Calculated properties

Within r²SCAN+rVV10, Y<sub>2</sub>MgSe<sub>4</sub> (Fd-3m, No. 227) is found to have a gap slope with pressure of -23.3 meV/GPa, a computed gap slope with log volume of 1.36 eV, a computed least direct gap slope with log volume of 1.36 eV and a hydrostatic bulk modulus of 58.1 GPa.
Ag<sub>2</sub>Zn(CO<sub>3</sub>)<sub>2</sub> (C2/m, No. 12) was studied in r2SCAN, where its gap slope with pressure equals 24.4 meV/GPa, its computed gap slope with log volume equals -1.90 eV, its computed least direct gap slope with log volume equals -4.82 eV and its hydrostatic bulk modulus equals 77.8 GPa.
CaAu2F12 (P-4m2) was studied in r²SCAN+rVV10, where its gap slope with pressure equals -61.9 meV/GPa, its computed gap slope with log volume equals 1.11 eV, its computed least direct gap slope with log volume equals 1.11 eV and its hydrostatic bulk modulus equals 17.9 GPa.
pyroxene CaMnGe<sub>2</sub>O<sub>6</sub> was studied in r²SCAN+U, where its gap slope with pressure equals -32.9 meV/GPa, its computed gap slope with log volume equals 3.18 eV, its computed least direct gap slope with log volume equals 1.83 eV, its log moment slope with log volume equals 0.07 and its hydrostatic bulk modulus equals 96.7 GPa.
Within r2SCAN, ZnTe<sub>2</sub>O<sub>5</sub> (Pbcn, No. 60) is found to have a gap slope with pressure of -12.9 meV/GPa, a computed gap slope with log volume of 0.91 eV, a computed least direct gap slope with log volume of 0.91 eV and a hydrostatic bulk modulus of 70.8 GPa.
Within r²SCAN+rVV10, GdBi<sub>3</sub>O<sub>4</sub>Cl<sub>4</sub> (Pmm2, No. 25) is found to have a gap slope with pressure of 42.1 meV/GPa, a computed gap slope with log volume of -2.09 eV, a computed least direct gap slope with log volume of -2.26 eV, a log moment slope with log volume of 0.00 and a hydrostatic bulk modulus of 49.7 GPa.
C<sub>22</sub>H<sub>18</sub>CoN<sub>2</sub>O<sub>10</sub> (P-1, No. 2) was studied in r²SCAN+rVV10, where its gap slope with pressure equals -124 meV/GPa, its computed gap slope with log volume equals 2.49 eV, its computed least direct gap slope with log volume equals 2.77 eV, its log moment slope with log volume equals 0.04 and its hydrostatic bulk modulus equals 20.1 GPa.
Within r²SCAN+rVV10, Se<sub>3</sub>S<sub>2</sub> (Cc, No. 9) is found to have a gap slope with pressure of 72.9 meV/GPa, a computed gap slope with log volume of -0.38 eV, a computed least direct gap slope with log volume of 0.99 eV and a hydrostatic bulk modulus of 5.3 GPa.